Relaxed structures from a DFT study of these cases:
- MoO2Cl2 adsorbed on a full inhibitor layer of pyridine (bound by pyridine → C5H4N* + ½ H2; 5.2 per nm²) on bare cubic TaN(100), distorted
- the reaction MoO2Cl2 → MoOCl2* + O* at a full inhibitor layer of pyridine (bound by pyridine → C5H4N* + ½ H2; 5.2 per nm²) on bare cubic TaN(100), distorted
- the reaction MoO2Cl2 → MoO2Cl* + Cl* at a full inhibitor layer of pyridine (bound by pyridine → C5H4N* + ½ H2; 5.2 per nm²) on bare cubic TaN(100), distorted
- the reaction [C5H4N]* + MoO2Cl2 → Cl* + [C5H4N]MoO2Cl* at a full inhibitor layer of pyridine (bound by pyridine → C5H4N* + ½ H2; 5.2 per nm²) on bare cubic TaN(100), distorted
- MoO2Cl2 adsorbed on a full inhibitor layer of pyridine (bound by pyridine → C5H4N* + ½ H2; 5.2 per nm²), less one molecule per cell, on bare cubic TaN(100), distorted
- the reaction MoO2Cl2 → MoO2Cl* + Cl* at a full inhibitor layer of pyridine (bound by pyridine → C5H4N* + ½ H2; 5.2 per nm²), less one molecule per cell, on bare cubic TaN(100), distorted

They can include metastable forms and reference structures, such as a clean host or a free molecule. Learned potentials proposed many of the starting structures, and made any amorphous part.

A slab (C40Cl2H32MoN56O2Ta48, net moment 1.3 μB), relaxed in r2SCAN+rVV10 with the first 32 atoms held:
181
Lattice="12.4087 0 0 0 12.4087 0 0 0 27.5" pbc="T T F"
N 0 0 6
N 3.102 0 6
N 6.204 0 6
N 9.306 0 6
Ta 1.551 1.551 6
Ta 4.653 1.551 6
Ta 7.755 1.551 6
Ta 10.858 1.551 6
N 0 3.102 6
N 3.102 3.102 6
N 6.204 3.102 6
N 9.306 3.102 6
Ta 1.551 4.653 6
Ta 4.653 4.653 6
Ta 7.755 4.653 6
Ta 10.858 4.653 6
N 0 6.204 6
N 3.102 6.204 6
N 6.204 6.204 6
N 9.306 6.204 6
Ta 1.551 7.755 6
Ta 4.653 7.755 6
Ta 7.755 7.755 6
Ta 10.858 7.755 6
N 0 9.306 6
N 3.102 9.306 6
N 6.204 9.306 6
N 9.306 9.306 6
Ta 1.551 10.858 6
Ta 4.653 10.858 6
Ta 7.755 10.858 6
Ta 10.858 10.858 6
N 4.667 11.049 8.048
N 4.637 1.343 8.097
N 10.909 1.358 8.108
N 1.571 1.734 8.069
N 7.767 1.675 8.093
Ta 9.507 3.05 8.074
N 7.761 4.447 8.07
N 1.585 4.475 8.087
N 10.854 4.813 8.093
Ta 2.988 6.207 8.127
Ta 6.366 6.187 8.135
Ta 9.086 6.207 8.122
N 10.866 7.584 8.079
N 1.558 7.916 8.052
N 7.736 7.945 8.068
Ta 9.501 9.34 8.097
N 1.559 10.662 8.09
N 7.725 10.699 8.073
N 10.943 11.019 8.086
Ta 9.156 12.373 8.129
Ta 3.304 3.081 8.172
Ta 6.044 3.053 8.196
N 4.679 4.776 8.157
N 4.672 7.602 8.185
Ta 3.289 9.306 8.168
Ta 6.026 9.316 8.203
Ta 2.936 12.404 8.171
Ta 12.306 3.093 8.284
Ta 0.168 6.187 8.259
Ta 12.297 9.293 8.293
Ta 0.199 12.406 8.276
Ta 6.322 0.011 8.351
N 9.33 0 10.238
N 9.303 3.083 10.192
N 3.135 6.133 10.228
N 9.354 6.193 10.208
N 9.248 9.311 10.227
Ta 10.931 1.614 10.292
Ta 7.777 4.649 10.315
Ta 10.865 4.61 10.292
Ta 1.472 4.716 10.343
N 6.257 6.185 10.312
Ta 7.825 7.765 10.333
Ta 10.874 7.775 10.289
N 3.095 9.161 10.323
Ta 4.579 10.694 10.327
Ta 1.403 10.905 10.33
Ta 7.685 10.899 10.269
N 3.171 12.346 10.331
Ta 1.557 1.401 10.398
Ta 7.814 1.506 10.368
Ta 4.85 1.623 10.406
N 3.155 3.124 10.352
N 6.249 3.208 10.403
Ta 1.543 7.654 10.378
N 6.188 9.185 10.42
Ta 10.752 10.8 10.374
N 12.285 6.205 10.487
N 12.262 12.39 10.454
N 0.087 3.088 10.626
N 0.011 9.291 10.63
N 6.157 12.365 10.641
Ta 4.674 4.692 10.914
Ta 4.679 7.565 10.869
O 4.667 6.137 12.234
N 10.164 1.59 12.323
N 10.018 4.624 12.317
C 8.638 4.678 12.348
N 10.116 7.803 12.333
N 8.37 10.874 12.328
C 8.786 1.556 12.429
N 1.576 5.466 12.417
C 1.687 6.845 12.446
C 8.735 7.792 12.382
C 9.748 10.857 12.43
N 1.363 11.578 12.407
C 1.593 0.532 12.46
N 4.955 2.192 12.504
N 4.42 10.104 12.459
C 4.644 8.765 12.672
C 4.727 3.498 12.751
H 12.019 1.67 13.196
H 6.514 10.881 13.207
H 11.8 4.634 13.335
H 11.931 7.827 13.303
H 0.863 9.83 13.349
H 3.799 11.889 13.274
H 5.575 0.397 13.352
C 10.96 1.628 13.4
H 1.427 3.689 13.427
C 10.729 4.67 13.449
C 10.859 7.846 13.447
C 7.576 10.909 13.404
C 1.127 10.866 13.512
C 4.127 10.89 13.508
C 5.069 1.323 13.576
C 1.537 4.756 13.555
C 8.022 4.781 13.59
H 6.941 4.859 13.633
C 8.152 7.836 13.646
C 1.749 1.076 13.734
C 8.28 1.628 13.726
C 1.86 7.433 13.702
H 7.073 7.805 13.726
C 10.257 10.936 13.723
H 2.039 2.111 13.819
H 2.062 8.492 13.755
H 7.212 1.687 13.876
H 11.326 10.96 13.86
C 4.752 8.299 13.98
C 4.451 3.914 14.103
H 4.938 7.247 14.131
H 4.046 4.921 14.159
C 10.472 1.631 14.685
C 10.146 4.764 14.69
C 10.298 7.9 14.704
C 8.067 10.969 14.69
C 4.533 1.588 14.787
C 9.096 1.656 14.847
C 8.765 4.825 14.762
C 1.602 5.331 14.809
C 8.914 7.893 14.802
C 4.232 10.462 14.818
C 9.443 10.999 14.843
C 1.178 11.415 14.781
C 1.542 0.34 14.894
C 1.807 6.704 14.88
C 3.965 2.889 15.064
C 4.606 9.146 15.064
H 11.157 1.659 15.524
H 7.385 11.001 15.53
H 4.536 0.824 15.555
H 3 2.947 15.567
H 10.77 4.801 15.574
H 10.938 7.928 15.577
H 0.966 10.797 15.645
H 3.999 11.146 15.621
H 1.557 4.715 15.698
H 8.272 4.927 15.719
H 8.644 1.721 15.83
H 1.945 7.19 15.84
H 8.421 7.913 15.768
H 9.886 11.066 15.832
H 1.661 0.807 15.867
Mo 5.462 3.943 16.106
H 4.73 8.768 16.072
Cl 6.008 6.242 16.231
O 6.762 2.938 16.45
Cl 3.914 4.13 17.867

A slab (C40Cl2H32MoN56O2Ta48), relaxed in r2SCAN+rVV10 with the first 32 atoms held:
181
Lattice="12.4087 0 0 0 12.4087 0 0 0 27.5" pbc="T T F"
N 0 0 6
N 3.102 0 6
N 6.204 0 6
N 9.306 0 6
Ta 1.551 1.551 6
Ta 4.653 1.551 6
Ta 7.755 1.551 6
Ta 10.858 1.551 6
N 0 3.102 6
N 3.102 3.102 6
N 6.204 3.102 6
N 9.306 3.102 6
Ta 1.551 4.653 6
Ta 4.653 4.653 6
Ta 7.755 4.653 6
Ta 10.858 4.653 6
N 0 6.204 6
N 3.102 6.204 6
N 6.204 6.204 6
N 9.306 6.204 6
Ta 1.551 7.755 6
Ta 4.653 7.755 6
Ta 7.755 7.755 6
Ta 10.858 7.755 6
N 0 9.306 6
N 3.102 9.306 6
N 6.204 9.306 6
N 9.306 9.306 6
Ta 1.551 10.858 6
Ta 4.653 10.858 6
Ta 7.755 10.858 6
Ta 10.858 10.858 6
N 4.62 7.602 8.009
N 1.527 7.939 8.029
N 7.731 10.669 8.05
N 4.652 1.368 8.095
N 10.855 1.366 8.095
N 1.579 1.712 8.091
N 7.74 1.723 8.072
Ta 9.505 3.082 8.111
N 1.546 4.469 8.101
N 7.739 4.487 8.093
N 4.629 4.842 8.073
N 10.88 4.814 8.11
Ta 9.107 6.209 8.09
N 10.896 7.562 8.064
N 7.72 7.94 8.089
Ta 9.487 9.289 8.138
Ta 12.249 9.337 8.119
N 1.534 10.729 8.129
N 4.664 11.035 8.101
N 10.85 11.006 8.141
Ta 9.146 12.381 8.12
Ta 0.161 0.005 8.187
Ta 3.256 3.106 8.175
Ta 2.923 6.22 8.18
Ta 6.318 6.218 8.211
Ta 3.209 9.348 8.224
Ta 2.931 12.393 8.171
Ta 6.355 -0.001 8.27
Ta 6.03 3.115 8.26
Ta 12.284 3.073 8.288
Ta 0.176 6.188 8.286
Ta 6.017 9.3 8.262
N 9.297 3.133 10.198
N 9.309 6.193 10.216
N 12.361 9.286 10.195
N 9.431 12.366 10.248
Ta 4.771 1.607 10.327
Ta 7.767 1.56 10.306
Ta 10.914 1.573 10.316
N 3.025 3.072 10.346
Ta 10.859 4.624 10.305
Ta 7.76 4.741 10.343
N 3.217 6.162 10.346
Ta 4.702 7.735 10.292
Ta 10.788 7.748 10.267
Ta 1.565 7.757 10.319
Ta 7.81 7.807 10.334
N 9.365 9.44 10.275
Ta 7.77 10.968 10.256
N 3.1 12.382 10.333
Ta 4.696 4.487 10.424
Ta 1.529 4.853 10.413
N 6.344 9.321 10.443
N 2.933 9.43 10.42
Ta 4.686 10.662 10.388
N 6.351 3.116 10.459
N 6.196 6.211 10.518
N 12.305 6.268 10.479
N 0 12.259 10.457
Ta 1.37 1.541 10.569
N 0.029 3.238 10.598
N 6.152 12.372 10.558
Ta 10.853 10.816 10.841
Ta 1.711 11.052 11.188
C 8.656 1.625 12.321
N 10.029 1.767 12.341
N 10.014 4.754 12.349
N 4.77 2.248 12.404
C 8.633 4.802 12.373
C 1.712 7.112 12.411
N 10.059 7.772 12.351
C 8.687 7.924 12.377
C 4.808 8.307 12.355
N 8.212 11.109 12.364
C 4.701 3.629 12.498
N 1.584 5.743 12.508
N 4.698 9.646 12.578
C 1.151 1.293 12.696
Cl 12.25 10.071 12.701
C 9.546 11.043 12.663
O 2.396 11.215 12.881
H 6.282 11.387 12.934
H 2.595 2.843 13.008
H 5.242 6.414 13.142
H 4.757 0.407 13.313
C 7.284 11.285 13.308
N 0.352 0.369 13.444
H 11.675 2.391 13.383
H 11.787 4.894 13.376
C 5.009 7.43 13.412
H 11.83 7.595 13.396
C 4.812 1.473 13.495
H 6.905 1.682 13.497
C 7.974 1.764 13.512
C 1.935 2.142 13.494
C 10.633 2.125 13.473
C 10.714 4.927 13.478
C 10.776 7.812 13.487
H 2.057 8.906 13.519
H 6.934 5.034 13.634
C 8.014 5.005 13.603
C 1.878 7.844 13.589
C 8.106 8.237 13.601
H 7.047 8.418 13.636
H 1.345 4.113 13.739
C 1.511 5.176 13.72
C 4.652 4.148 13.797
H 4.437 5.191 13.947
C 4.648 10.057 13.853
H 4.521 11.111 14.035
C 9.874 11.155 14.018
H 10.906 11.07 14.308
C 7.58 11.383 14.649
C 8.613 2.018 14.713
C 9.977 2.216 14.687
C 10.126 5.154 14.7
C 4.974 7.857 14.724
C 10.219 8.116 14.711
Mo 1.592 11.671 14.727
C 0.038 0.591 14.799
C 4.959 1.986 14.768
C 8.74 5.191 14.767
C 1.811 7.253 14.84
C 8.852 8.338 14.764
C 1.868 2.157 14.888
C 4.869 3.359 14.917
C 1.598 5.883 14.904
C 4.756 9.208 14.945
C 8.917 11.326 15.003
H 11.494 0.246 15.177
O 0.971 10.269 15.421
H 6.784 11.529 15.37
H 2.54 2.787 15.451
H 5.059 1.317 15.608
C 0.937 1.358 15.58
H 8.046 2.098 15.635
H 10.537 2.5 15.568
H 10.753 5.311 15.569
H 5.123 7.168 15.551
H 10.856 8.167 15.585
H 8.234 5.377 15.709
H 1.911 7.862 15.731
H 8.366 8.598 15.698
H 1.507 5.351 15.844
H 4.906 3.81 15.904
H 4.681 9.633 15.935
H 9.222 11.407 16.042
Cl 3.471 11.918 16.231
H 0.812 1.442 16.653

A slab (C40Cl2H32MoN56O2Ta48), relaxed in r2SCAN+rVV10 with the first 32 atoms held:
181
Lattice="12.4087 0 0 0 12.4087 0 0 0 27.5" pbc="T T F"
N 0 0 6
N 3.102 0 6
N 6.204 0 6
N 9.306 0 6
Ta 1.551 1.551 6
Ta 4.653 1.551 6
Ta 7.755 1.551 6
Ta 10.858 1.551 6
N 0 3.102 6
N 3.102 3.102 6
N 6.204 3.102 6
N 9.306 3.102 6
Ta 1.551 4.653 6
Ta 4.653 4.653 6
Ta 7.755 4.653 6
Ta 10.858 4.653 6
N 0 6.204 6
N 3.102 6.204 6
N 6.204 6.204 6
N 9.306 6.204 6
Ta 1.551 7.755 6
Ta 4.653 7.755 6
Ta 7.755 7.755 6
Ta 10.858 7.755 6
N 0 9.306 6
N 3.102 9.306 6
N 6.204 9.306 6
N 9.306 9.306 6
Ta 1.551 10.858 6
Ta 4.653 10.858 6
Ta 7.755 10.858 6
Ta 10.858 10.858 6
N 4.639 7.592 8.014
N 1.524 7.936 8.018
N 7.729 10.658 8.046
N 4.653 1.361 8.084
N 10.844 1.382 8.105
N 1.574 1.731 8.089
N 7.737 1.712 8.078
Ta 9.492 3.092 8.103
N 1.556 4.472 8.113
N 7.73 4.473 8.082
N 4.626 4.834 8.089
N 10.898 4.798 8.119
Ta 9.119 6.184 8.09
N 10.891 7.557 8.061
N 7.731 7.922 8.093
Ta 9.496 9.29 8.142
Ta 12.241 9.33 8.121
N 1.529 10.735 8.125
N 4.646 11.033 8.109
Ta 9.137 12.373 8.108
Ta 0.149 0.026 8.193
Ta 2.914 0.003 8.177
Ta 3.261 3.101 8.168
Ta 2.929 6.221 8.17
Ta 6.322 6.202 8.231
Ta 3.217 9.333 8.187
N 10.855 11.012 8.158
Ta 6.029 3.108 8.267
Ta 0.178 6.187 8.291
Ta 6.018 9.297 8.267
Ta 6.344 12.397 8.265
Ta 12.31 3.069 8.358
N 9.298 3.13 10.199
N 9.32 6.209 10.213
N 0.002 9.328 10.202
N 9.4 12.391 10.236
Ta 4.763 1.609 10.314
Ta 7.772 1.556 10.314
Ta 10.913 1.588 10.318
N 3.052 3.098 10.347
Ta 10.871 4.61 10.324
Ta 7.767 4.747 10.334
N 3.2 6.15 10.337
Ta 1.54 7.746 10.297
Ta 4.682 7.742 10.295
Ta 7.774 7.804 10.329
Ta 10.782 7.762 10.269
N 9.338 9.431 10.276
Ta 7.757 10.956 10.252
N 3.077 12.37 10.337
Ta 1.509 4.843 10.42
N 2.957 9.392 10.37
Ta 4.683 10.671 10.391
Ta 1.408 1.517 10.516
N 6.368 3.099 10.46
Ta 4.737 4.483 10.452
N 12.282 6.265 10.477
N 6.323 9.316 10.464
N 12.395 12.299 10.476
N 6.182 6.208 10.55
N 6.143 12.371 10.555
N 0.048 3.203 10.667
Ta 10.819 10.861 10.788
Ta 1.649 10.953 11.066
C 8.683 1.658 12.334
N 10.061 1.735 12.348
N 4.782 2.205 12.386
N 9.998 4.728 12.364
C 8.624 4.845 12.367
C 1.654 7.134 12.39
N 10.006 7.798 12.361
C 8.633 7.935 12.369
C 4.686 8.33 12.359
N 8.204 11.129 12.356
C 4.825 3.579 12.545
N 1.521 5.769 12.499
N 4.68 9.678 12.584
C 9.542 11.123 12.632
Cl 12.173 10.17 12.667
C 1.349 1.324 12.791
H 2.562 3.046 12.823
O 2.332 11.11 12.772
H 6.277 11.366 12.947
H 4.689 6.39 13.147
H 4.612 0.321 13.163
C 7.285 11.301 13.31
C 4.767 1.361 13.424
H 11.765 2.199 13.385
C 2.028 2.325 13.426
H 11.752 4.764 13.419
C 4.715 7.433 13.417
H 11.762 7.666 13.437
H 6.945 1.873 13.519
C 8.018 1.869 13.529
C 10.708 2.016 13.481
C 10.685 4.87 13.503
C 10.703 7.868 13.506
H 1.963 8.936 13.47
N 0.635 0.428 13.648
C 8.002 5.131 13.577
H 6.933 5.278 13.573
C 1.772 7.879 13.561
C 8.022 8.259 13.577
H 6.954 8.404 13.592
H 1.193 4.174 13.729
C 1.391 5.227 13.713
C 4.942 4.015 13.872
C 4.633 10.085 13.866
C 9.896 11.325 13.974
H 4.947 5.068 14.099
H 4.591 11.146 14.057
H 10.938 11.384 14.241
C 7.601 11.429 14.642
C 4.964 1.777 14.724
C 8.687 2.086 14.721
C 10.068 2.149 14.699
C 10.095 5.145 14.715
C 4.745 7.857 14.732
C 10.123 8.195 14.714
C 8.753 8.404 14.745
Mo 1.688 11.415 14.659
C 1.983 2.565 14.846
C 8.715 5.281 14.754
C 1.663 7.311 14.819
C 5.074 3.141 14.941
C 1.438 5.945 14.893
C 0.508 0.705 15.048
C 4.682 9.226 14.954
C 8.947 11.455 14.972
H 2.55 3.389 15.255
O 0.753 10.175 15.319
H 6.816 11.55 15.378
H 11.971 0.388 15.491
H 4.992 1.061 15.529
C 1.177 1.827 15.634
H 8.133 2.228 15.644
H 10.649 2.383 15.58
H 10.716 5.267 15.593
H 4.783 7.156 15.559
H 10.749 8.279 15.594
H 8.206 5.532 15.678
H 1.734 7.931 15.704
H 8.254 8.678 15.668
H 1.302 5.425 15.834
H 5.21 3.527 15.946
H 4.656 9.65 15.948
H 9.265 11.596 16
Cl 3.245 11.882 16.349
H 1.067 2.02 16.695

A slab (C40H32N56Ta48), relaxed in r2SCAN+rVV10 with the first 32 atoms held:
176
Lattice="12.4087 0 0 0 12.4087 0 0 0 22.5" pbc="T T F"
N 0 0 6
N 3.102 0 6
N 6.204 0 6
N 9.306 0 6
Ta 1.551 1.551 6
Ta 4.653 1.551 6
Ta 7.755 1.551 6
Ta 10.858 1.551 6
N 0 3.102 6
N 3.102 3.102 6
N 6.204 3.102 6
N 9.306 3.102 6
Ta 1.551 4.653 6
Ta 4.653 4.653 6
Ta 7.755 4.653 6
Ta 10.858 4.653 6
N 0 6.204 6
N 3.102 6.204 6
N 6.204 6.204 6
N 9.306 6.204 6
Ta 1.551 7.755 6
Ta 4.653 7.755 6
Ta 7.755 7.755 6
Ta 10.858 7.755 6
N 0 9.306 6
N 3.102 9.306 6
N 6.204 9.306 6
N 9.306 9.306 6
Ta 1.551 10.858 6
Ta 4.653 10.858 6
Ta 7.755 10.858 6
Ta 10.858 10.858 6
N 4.646 4.823 8.048
N 4.636 1.359 8.108
N 10.876 1.357 8.078
N 1.54 1.722 8.056
N 7.728 1.702 8.097
Ta 9.488 3.076 8.096
N 1.553 4.466 8.098
N 7.733 4.464 8.078
N 10.859 4.815 8.109
Ta 9.092 6.195 8.094
N 4.638 7.567 8.083
N 10.872 7.564 8.072
N 1.534 7.924 8.055
N 7.727 7.919 8.107
Ta 9.494 9.291 8.101
N 1.551 10.666 8.094
N 7.724 10.667 8.075
N 4.651 11.026 8.067
N 10.88 11.015 8.09
Ta 9.111 12.386 8.099
Ta 3.264 3.095 8.164
Ta 2.929 6.208 8.157
Ta 3.262 9.297 8.161
Ta 2.927 12.407 8.16
Ta 6.032 3.085 8.264
Ta 12.276 3.091 8.287
Ta 0.159 6.189 8.287
Ta 6.323 6.193 8.259
Ta 6.031 9.281 8.273
Ta 12.276 9.292 8.284
Ta 0.164 12.391 8.275
Ta 6.322 12.396 8.3
N 9.327 0.01 10.212
N 9.277 3.111 10.207
N 9.328 6.207 10.198
N 9.264 9.31 10.212
Ta 10.892 1.607 10.265
N 3.035 3.02 10.323
Ta 10.827 4.636 10.31
Ta 1.423 4.691 10.348
Ta 7.705 4.693 10.31
N 3.162 6.13 10.313
Ta 10.875 7.802 10.262
N 3.021 9.23 10.312
Ta 4.615 10.711 10.336
Ta 10.797 10.849 10.349
Ta 1.408 10.888 10.34
Ta 7.704 10.9 10.266
N 3.162 12.333 10.319
Ta 1.563 1.391 10.401
Ta 7.799 1.526 10.365
Ta 4.794 1.599 10.364
Ta 4.636 4.514 10.381
Ta 1.559 7.599 10.404
Ta 7.785 7.734 10.373
Ta 4.777 7.789 10.401
N 12.271 0.003 10.486
N 6.327 3.104 10.471
N 12.274 6.211 10.505
N 6.316 9.317 10.484
N 0.03 3.079 10.617
N 6.161 6.185 10.601
N 0.009 9.284 10.608
N 6.166 12.387 10.63
N 10.169 1.6 12.317
N 10.158 7.809 12.315
N 8.439 10.896 12.321
C 8.791 1.548 12.414
C 4.572 3.714 12.445
C 8.523 4.702 12.35
N 9.905 4.679 12.373
N 1.503 5.387 12.431
C 8.781 7.777 12.415
N 4.504 9.958 12.428
C 9.818 10.877 12.408
N 1.446 11.583 12.421
C 1.669 0.546 12.467
N 4.773 2.341 12.45
C 1.68 6.763 12.475
C 4.734 8.59 12.463
H 12.023 1.662 13.202
H 12.015 7.858 13.195
H 6.592 10.908 13.218
C 10.96 1.63 13.398
H 1.208 3.606 13.403
C 10.952 7.844 13.394
H 1.029 9.823 13.387
C 7.656 10.907 13.405
H 5.196 0.632 13.509
H 6.753 4.725 13.528
H 11.618 4.734 13.513
C 1.28 10.866 13.538
H 3.962 11.661 13.451
C 4.948 1.681 13.601
C 1.4 4.661 13.551
C 7.834 4.715 13.558
C 10.54 4.715 13.554
C 4.278 10.633 13.565
C 1.908 1.085 13.736
C 8.274 1.562 13.708
C 4.387 4.329 13.684
H 4.131 5.38 13.699
C 1.892 7.317 13.742
C 8.264 7.806 13.709
C 4.919 8.005 13.716
C 10.345 10.92 13.698
H 7.202 1.559 13.838
H 2.21 2.121 13.814
H 5.168 6.952 13.755
H 7.192 7.799 13.835
H 2.142 8.366 13.817
H 11.418 10.944 13.821
C 10.461 1.615 14.681
C 10.455 7.857 14.677
C 8.164 10.917 14.686
C 9.081 1.594 14.833
C 4.854 2.287 14.84
C 8.497 4.723 14.773
C 9.884 4.734 14.766
C 1.498 5.21 14.815
C 9.075 7.842 14.832
C 4.426 10.066 14.818
C 9.543 10.936 14.828
C 1.395 11.41 14.803
C 1.768 0.339 14.901
C 4.519 3.637 14.881
C 1.79 6.568 14.908
C 4.808 8.73 14.895
H 11.14 1.637 15.524
H 11.136 7.879 15.519
H 7.489 10.919 15.533
H 5.019 1.703 15.737
H 1.384 4.579 15.687
H 7.942 4.734 15.707
H 10.467 4.761 15.679
H 4.241 10.667 15.699
H 1.235 10.787 15.674
H 8.633 1.599 15.822
H 4.38 4.148 15.829
H 8.629 7.859 15.821
H 9.997 10.963 15.813
H 1.942 0.799 15.869
H 1.937 7.04 15.875
H 4.98 8.254 15.856

A slab (C40Cl2H32MoN56O2Ta48, net moment 1.6 μB), relaxed in r2SCAN+rVV10 with the first 32 atoms held:
181
Lattice="12.4087 0 0 0 12.4087 0 0 0 27.5" pbc="T T F"
N 0 0 6
N 3.102 0 6
N 6.204 0 6
N 9.306 0 6
Ta 1.551 1.551 6
Ta 4.653 1.551 6
Ta 7.755 1.551 6
Ta 10.858 1.551 6
N 0 3.102 6
N 3.102 3.102 6
N 6.204 3.102 6
N 9.306 3.102 6
Ta 1.551 4.653 6
Ta 4.653 4.653 6
Ta 7.755 4.653 6
Ta 10.858 4.653 6
N 0 6.204 6
N 3.102 6.204 6
N 6.204 6.204 6
N 9.306 6.204 6
Ta 1.551 7.755 6
Ta 4.653 7.755 6
Ta 7.755 7.755 6
Ta 10.858 7.755 6
N 0 9.306 6
N 3.102 9.306 6
N 6.204 9.306 6
N 9.306 9.306 6
Ta 1.551 10.858 6
Ta 4.653 10.858 6
Ta 7.755 10.858 6
Ta 10.858 10.858 6
N 4.64 7.598 8.011
N 1.525 7.941 8.019
N 7.732 10.66 8.046
N 4.654 1.367 8.084
N 10.845 1.387 8.109
N 1.577 1.734 8.086
N 7.741 1.716 8.078
Ta 9.495 3.098 8.105
N 1.556 4.477 8.113
N 7.729 4.477 8.082
N 4.628 4.839 8.092
N 10.901 4.801 8.135
Ta 9.123 6.184 8.092
N 10.893 7.562 8.061
N 7.735 7.924 8.091
Ta 9.496 9.293 8.146
Ta 12.244 9.337 8.121
N 1.531 10.741 8.128
N 4.649 11.037 8.103
Ta 9.141 12.373 8.108
Ta 0.15 0.03 8.191
Ta 2.916 0.006 8.175
Ta 3.262 3.109 8.166
Ta 2.931 6.226 8.171
Ta 6.323 6.207 8.23
Ta 3.217 9.34 8.19
N 10.856 11.015 8.154
Ta 6.03 3.112 8.27
Ta 0.179 6.193 8.292
Ta 6.023 9.301 8.269
Ta 6.349 12.401 8.261
Ta 12.312 3.072 8.357
N 9.306 3.144 10.199
N 9.328 6.218 10.215
N 0.001 9.339 10.206
N 9.404 12.399 10.237
Ta 4.764 1.614 10.313
Ta 7.761 1.562 10.31
Ta 10.91 1.603 10.326
N 3.054 3.106 10.343
Ta 10.889 4.625 10.33
Ta 7.782 4.755 10.339
N 3.21 6.161 10.337
Ta 4.693 7.739 10.288
Ta 1.545 7.763 10.298
Ta 7.788 7.816 10.331
Ta 10.788 7.772 10.273
N 9.349 9.444 10.28
Ta 7.762 10.963 10.251
N 3.078 12.377 10.331
Ta 1.523 4.858 10.422
N 2.968 9.403 10.372
Ta 4.698 10.671 10.376
Ta 1.398 1.528 10.518
N 6.372 3.108 10.465
Ta 4.745 4.484 10.455
N 6.196 6.211 10.548
N 12.293 6.277 10.486
N 6.332 9.32 10.466
N 12.391 12.307 10.479
N 6.145 12.377 10.55
N 0.053 3.217 10.666
Ta 10.822 10.875 10.804
Ta 1.659 10.974 11.071
C 8.66 1.665 12.33
N 10.036 1.76 12.353
N 4.765 2.201 12.385
N 10.017 4.748 12.366
C 8.643 4.85 12.374
C 1.675 7.155 12.394
N 10.016 7.805 12.365
C 8.644 7.946 12.371
C 4.712 8.313 12.358
N 8.198 11.139 12.356
N 1.55 5.79 12.502
C 4.818 3.573 12.55
N 4.687 9.656 12.588
C 9.535 11.129 12.639
Cl 12.179 10.15 12.687
C 1.294 1.323 12.785
H 2.559 3.011 12.841
O 2.327 11.122 12.763
H 6.268 11.384 12.941
H 4.763 6.37 13.139
H 4.538 0.316 13.155
C 7.275 11.311 13.306
C 4.718 1.351 13.42
C 1.994 2.304 13.433
H 11.719 2.271 13.403
H 11.779 4.803 13.412
C 4.764 7.413 13.413
H 11.769 7.663 13.446
H 6.906 1.837 13.502
C 7.979 1.857 13.52
C 10.667 2.061 13.49
C 10.71 4.896 13.502
C 10.711 7.87 13.512
H 1.989 8.956 13.478
N 0.524 0.452 13.603
C 8.023 5.121 13.589
H 6.95 5.246 13.594
C 1.798 7.898 13.568
C 8.032 8.269 13.578
H 6.965 8.42 13.592
H 1.248 4.187 13.729
C 1.436 5.243 13.715
C 4.924 4.003 13.88
C 4.644 10.061 13.867
C 9.882 11.32 13.984
H 4.934 5.054 14.114
H 4.559 11.119 14.057
H 10.921 11.364 14.259
Mo 1.491 11.357 14.646
C 7.585 11.434 14.64
C 4.906 1.76 14.724
C 8.636 2.083 14.717
C 10.013 2.178 14.703
C 10.122 5.162 14.717
C 4.798 7.836 14.727
C 10.13 8.198 14.72
C 8.761 8.41 14.748
C 8.741 5.28 14.762
C 1.693 7.327 14.824
C 1.928 2.539 14.853
C 5.034 3.121 14.946
C 1.481 5.959 14.897
C 0.408 0.709 15.012
C 4.718 9.202 14.954
C 8.929 11.45 14.977
H 2.505 3.346 15.279
H 11.854 0.425 15.444
O 0.577 10.148 15.404
H 6.797 11.558 15.372
H 4.901 1.04 15.527
C 1.094 1.81 15.619
H 8.073 2.209 15.637
H 10.584 2.427 15.587
H 10.746 5.29 15.593
H 4.858 7.134 15.553
H 10.756 8.285 15.599
H 8.233 5.519 15.691
H 1.759 7.947 15.71
H 8.261 8.685 15.671
H 1.353 5.437 15.837
H 4.687 9.624 15.948
H 5.165 3.503 15.954
H 9.244 11.581 16.007
Cl 3.144 11.811 16.257
H 0.969 1.997 16.68
